formula  space group  functional  E_f [eV/atom]
KRbLaBiSe4  P2/m  MS-B86bl  -1.29